DFT results

compound & case & method & remark & result \\
\hline
non-crystalline In-Zn oxide of metal composition In:Zn = 1:3 & Zn atom (bonded to 4 O; 3.51 Å from the defect) at an O vacancy holding one H (charge -1; as H on metal; the missing O was bonded to 1 In and 3 Zn; nearest metals Zn at 1.5 Å, Zn at 1.9 Å, In at 2.2 Å, Zn at 2.7 Å and Zn at 2.9 Å) & r²SCAN & not checked against measurements; a learned potential made the glass; it may ionize in a larger cell; metals trap two of the electrons, and in HSE06 such forms are almost never as stable as charge +1; without the cell's charged background, about 0.2 eV higher per unit of positive charge; with the core hole its sign may differ & Zn 1s XPS binding energy shift (initial-state approximation) referenced to the mean of all Zn sites in the defect-free film -0.28 eV; initial-state Zn 1s core-level binding energy shift relative to the same atom in the defect-free structure 0.03 eV \\
polar orthorhombic (Pca21) HfO2 with La on 12.5% of the cation sites and compensating vacancies on 3.12% of the O sites, with the dopants filling adjacent cation planes in turn, normal to the polar phase's c axis & stress-free, Hf28La4O62 cell & r2SCAN+rVV10 & not checked against measurements; the polar phase is strongly distorted & direction-averaged optical permittivity 4.68 \\